First-principles data

crystal, space group, theory, E_form [eV atom⁻¹]
intermetallic Sr₄GaBi₄, P4₂/nmc, r²SCAN+rVV10, -0.90